First-principles data

Compound	Space group	Method	Remark	ΔE_mix vs. Pmn21 Pd2GeSi and Pmn21 Pt2GeSi [meV per atom]
PdPtGeSi	Pmn21	PBE	doubtful: it includes the strain energy of another functional's geometry	-18.93